Simulation summary

CoPt in P4/nmm; PBEsol+SOC; N(E) within ~0.2 eV of E_F 1.016 states/eV per atom; largest local magnetic moment (spin contribution) 1.779 μ_B; maximum on-site orbital magnetic moment (absolute value) 0.055 μ_B; vs expt.: CoPt (CuAuI type, P4/mmm): ordered moment = 1.6 μB (for Co, atomically ordered)
MoC in P-6m2, on the lattice of VC; PBEsol+SOC; N(E) within ~0.2 eV of E_F 0.198 states/eV per atom
GeSi7C2 in R3m, -1.5% biaxial strain in the (11-20) plane, other dimensions held; r2SCAN; N(E) within ~0.2 eV of E_F 0.070 states/eV per atom; energy relative to the unstrained structure 7.277 meV per atom; ⟨σ_∥⟩ (tension positive) -4.793 GPa
tetragonal Pt₅CuP in P4/mmm, +1.5% isotropic strain within the (001) plane; r2SCAN; N(E) within ~0.2 eV of E_F 0.777 states/eV per atom; energy relative to the unstrained structure 6.728 meV per atom; ⟨σ_∥⟩ (tension positive) 4.591 GPa